When a surface O atom (bonded to H and 2 Al, and to Hf of the adsorbate; level with the adsorbate-free surface's top heavy atom) beside the adsorbed product of the step O-H* + O-Hf(OH)3* → (O)2Hf(OH)2* + H2O (earlier: HfCl4 binds at O-H and loses Cl as HCl, then H2O replaces the grafted group's Cl with OH, releasing HCl (three times)) on hydroxylated (0001) surface of α-Al₂O₃ with a bridging OH density of 15.3 nm⁻² (surface concentration Γ = 0.73 nm⁻²) is calculated with r2SCAN+rVV10 (remark: the product may have lower forms), the interatomic distance between bonded O and H atoms is 0.97 angstrom, the smallest bonded O–Al distance is 1.87 angstrom, the maximum O–Al bond length is 2.04 angstrom and the O(surface)-Hf(adsorbate) bond distance is 2.24 angstrom.
When a surface O atom (bonded to H and Hf, and to Hf of the adsorbate; accepting an H bond from O; 0.3 Å below the adsorbate-free surface's top heavy atom) beside intact adsorbed Hf(NEtMe)4 on hydroxylated monoclinic HfO₂(1̄11) slab carrying 2.3 terminal OH groups, 2.3 bridging OH groups and 2.3 H₂O molecules per square nanometer of surface (surface concentration Γ = 0.76 nm⁻²) is calculated with r2SCAN+rVV10 (remark: at best metastable, as a reacted form is lower; a bond of the surface opens), the interatomic distance between bonded O and H atoms is 0.97 angstrom, the interatomic distance between bonded O and Hf atoms is 2.18 angstrom, the O(surface)-Hf(adsorbate) bond distance is 2.37 angstrom and the H···A contact length of the accepted hydrogen bond (D = O) is 1.66 angstrom.
We ran r2SCAN+rVV10 on a surface O atom (bonded to H and Si, and to In of the adsorbate; 3.4 Å below the adsorbate-free surface's top heavy atom) beside intact adsorbed InCl3 on α-cristobalite SiO₂ (101) with a trimethylsiloxy grafting density of 2.4 nm⁻² and a surface OH density of 2.4 nm⁻² (surface concentration Γ = 0.61 nm⁻²) (remark: one of several forms of this termination) and found that its interatomic distance between bonded O and H atoms is 0.97 angstrom, its interatomic distance between bonded O and Si atoms is 1.68 angstrom and its O(surface)-In(adsorbate) bond distance is 2.23 angstrom.
We ran r2SCAN+rVV10 on a surface O atom (bonded to H and Zn, and to Al of the adsorbate; donating an H bond to O; 0.6 Å above the adsorbate-free surface's top heavy atom) beside reacted AlEt3 (split into C4H10Al (on O) and C2H5 (on Zn)) on ZnO(0001) (wurtzite, hydroxylated, 5.6 bridging OH/nm²) (surface concentration Γ = 0.92 nm⁻²) (remark: the slab has an unscreened polarization field; other products may be lower) and found that its interatomic distance between bonded O and H atoms is 1.00 angstrom, its interatomic distance between bonded O and Zn atoms is 1.98 angstrom, its O(surface)-Al(adsorbate) bond distance is 1.77 angstrom and its H···acceptor distance of the hydrogen bond donated to O is 1.66 angstrom.